Computed values

| Compound | Space group | Case | Theory | Result |
|---|---|---|---|---|
| Cs₂AgInCl₆ double perovskite | Fm-3m, cubic | - | r2SCAN meta-GGA | optical dielectric constant calculated with r2SCAN 3.37 |
| Mn3Ir | P63/mmc | - | G₀W₀@PBEsol | PBEsol+G0W0 quasiparticle lifetime of electrons 2 eV above the Fermi level 2.5 fs; inelastic mean free path λ for electrons at 2 eV from one-shot GW with a PBEsol starting point 0.5 nm; inelastic mean free path λ for electrons at 5 eV from one-shot GW with a PBEsol starting point 0.8 nm; inelastic lifetime τ of 2 eV holes from PBEsol-based G0W0 3.4 fs; hole inelastic mean free path at 2 eV (G0W0 on top of PBEsol) 0.6 nm; majority/minority spin ratio of the hot-electron mean free path at 2 eV from one-shot GW on top of PBEsol 3.4 |
| Ba-Sn compound Ba₂Sn | Pnma, orthorhombic | - | r2SCAN meta-GGA | net magnetic moment μ 0.00 μB/atom |
| Mg₄CdTe₅ (magnesium cadmium telluride) | P3m1, trigonal | - | r2SCAN meta-GGA | κ_lat along the a axis at 300 K from the phonon Boltzmann equation in r2SCAN 7.73 W/mK; κL along b at 300 K (r2SCAN, phonon BTE) 7.73 W/mK; κph ∥ c (300 K, BTE, r2SCAN) 4.41 W/mK; phonon mean free path at 50% cumulative lattice thermal conductivity at 300 K (BTE, r2SCAN) 78.7 nm; average lattice thermal conductivity κL at 300 K without isotope scattering (Boltzmann transport equation, r2SCAN) 6.89 W/mK; 4-phonon to total scattering rate ratio for heat-carrying modes (phonon BTE, r2SCAN, 300 K) 18.3 % |
| Bi₃AsTe₃S₃ | Cm, monoclinic | - | HSE06 hybrid DFT | calculated bandgap 0.62 eV |
| B2 RuGa | Pm-3m, cubic | - | r2SCAN meta-GGA | lowest principal resistivity ρ_min at 300 K (phonon scattering only) 10.50 uOhm cm |
| CuFeO3 | Cmmm | - | r2SCAN+U | shear modulus 66 GPa; Young's modulus of elasticity 176 GPa |
| Hf-Mn-Ir compound Hf₂MnIr | Fm-3m, cubic | (110)-oriented surface, spin polarization neglected | r2SCAN meta-GGA | work function 4.43 eV |
| W-Co compound WCo₃ | P-6m2, hexagonal | (11-21)-oriented surface | r2SCAN meta-GGA | γ_surf 2.19 J/m^2 |
| Sc3GeN2 | P63/mmc | - | r2SCAN meta-GGA | electrical resistivity due to phonon scattering at 300 K in the direction of highest conductivity (r²SCAN plus any spin-orbit coupling correction) 23.23 uOhm cm |
| Sc₃Ge₇ (scandium germanide) | Cmmm, orthorhombic | (151)-oriented surface | r2SCAN meta-GGA | work function 4.22 eV |
| ScCuGe (scandium copper germanide) | P-62m, hexagonal | (11-21)-oriented surface | r2SCAN meta-GGA | γ_surf 1.48 J/m^2 |
| Hf4TiN4 | I4/m | wavelength: 633, thickness: 10 | DFT (PBEsol) | CIELAB a* − b* -11.5 |
| Ta₂Pt₃Se₈ (tantalum platinum selenide) | Pbam, orthorhombic | - | AMSET without the carriers' screening of phonons (r2SCAN's bands fitted to HSE06's, with spin-orbit coupling) | Fröhlich scattering fraction for holes in the impurity-free crystal at 300 K 91 %; ratio of the maximum p-type power factor along the best axis to the worst-axis power factor at the same carrier concentration (AMSET, 300 K) 1.5; (S²σ)_max for hole doping along the highest-PF axis (AMSET, T = 300 K) 9.1 μW/(cm K²); σ (p = 10¹⁹ cm⁻³, 300 K, AMSET) 31 S/cm; hole mobility at p = 10¹⁹ cm⁻³ and 300 K (AMSET) 19 cm2/V·s |
| Ag₂In₂GeS₆ | Cc, monoclinic | - | strained cells' stresses (r2SCAN) | P-wave modulus (AMSET input) 60 GPa |
| Tb₂SeS(01-18) | R3m, rhombohedral | - | r2SCAN meta-GGA | γ_surf 1.01 J/m^2 |
| Ta4NiGa | I422 | - | r2SCAN meta-GGA | volume per atom 16.1 Å3/atom |
| GaAl₃P₄ (gallium aluminum phosphide) | P-43m, cubic | - | r2SCAN with the gap of HSE06, with independent particles | n_max at 1550 nm 2.79 |
| TlCa₂IrO₆ (thallium calcium iridium oxide) | C2/m, monoclinic | - | Boltzmann equation in the hybrid HSE06 | relative coherence contribution to the lattice thermal conductivity at 300 K (BTE, HSE06) 10.04 %; avg. phonon linewidth/frequency (300 K, BTE, HSE06) 4.01 % |
| CrTiTaO₆ (chromium titanium tantalum oxide) | P4₂nm, tetragonal | - | Meep, on r2SCAN with the gap of HSE06 | WGP extinction ratio at 365 nm 0.3 dB; TM transmittance of the wire-grid polarizer at 365 nm 96 % |
| filled skutterudite LaPt₄Ge₁₂ | - | - | r2SCAN meta-GGA | hyperbolic window width ΔE 0.00 eV; CIELAB chroma 5; L* 75; CIELAB red–green component 0.00; b* (yellowness/blueness) -5; minimum principal-axis plasma energy ħω_p,min 3.57 eV |
| GaAl₃Sb₄ (gallium aluminum antimonide) | P-43m, cubic | - | HSEsol | net magnetic moment μ 0.00 μB/atom |
| Mg₂MnWO₆ (magnesium manganese tungsten oxide) | R3, rhombohedral | - | HSE06, on the structure from r2SCAN+U, of the electrons alone, at long wavelengths | birefringence 0.012; index of refraction 2.062 |
| Ba₂ThSe₄ (barium thorium selenide) | Pbam, orthorhombic | - | Boltzmann equation in r2SCAN+rVV10 | relative coherence contribution to the lattice thermal conductivity at 300 K (dispersion-corrected r2SCAN) 4.51 %; max-to-min anisotropy ratio of the phonon thermal conductivity at 300 K from r²SCAN BTE calculations 1.87; smallest eigenvalue of the κL tensor at 300 K (r2SCAN-BTE) 1.77 W/mK; average frequency-normalised phonon broadening at 300 K from r2SCAN including dispersion interactions 1.5 %; κl,avg (300 K, phonon BTE, r2SCAN) 2.39 W/mK |
| Sc-Ru-Ag compound Sc₆Ru₅Ag | P-3m1, trigonal | - | r2SCAN meta-GGA | resistivity ρ at 300 K 8.4 uOhm cm |
| Hg₂Ge₂AsP₃ | C2, monoclinic | temperature: 300, mass of: Hg, mass: 24.3 | Boltzmann equation in r2SCAN, with Hg's mass set to 24.3 | average frequency-normalised phonon broadening at 300 K from Boltzmann transport in r2SCAN with a modified mass for one element 2.40 %; relative coherence contribution to the lattice thermal conductivity at 300 K (BTE, r2SCAN, one element's mass changed) 2.00 %; Γ_4ph/Γ_total of heat-carrying phonons at 300 K (r2SCAN, BTE, mass of one element changed) 16.0 %; phonon MFP at 50% κL accumulation at 300 K from the r2SCAN BTE with the atomic mass of one element modified 97.8 nm |
| Li-Mg compound Li₈Mg | R-3, rhombohedral | - | r2SCAN meta-GGA | net magnetic moment μ 0.00 μB/atom |
| ScOs₃B₄ (scandium osmium boride) | Cmcm, orthorhombic | - | Meep, on r2SCAN | WGP extinction ratio at 365 nm 61.3 dB; TM transmittance of the wire-grid polarizer at 365 nm 58 % |
| Ag₂MgSiSe₄ | I-42m, tetragonal | - | perturbation theory (r2SCAN) | ε∞ used in AMSET 6.2 |
| PbTi₂O₆ (lead titanium oxide) | C2/m, monoclinic | - | r2SCANh | calculated bandgap 2.21 eV |
| Nb-Mo compound NbMo₃ | Fm-3m, cubic | (310)-oriented surface | r2SCAN+rVV10 | γ_surf 3.62 J/m^2 |
| Ag₃SbSe₄ | Pmn2₁, orthorhombic | - | r2SCAN+rVV10 | D_calc 6.04 g/cm3; energy relative to competing phases 46 meV/atom; cohesive energy per atom 3.00 eV per atom |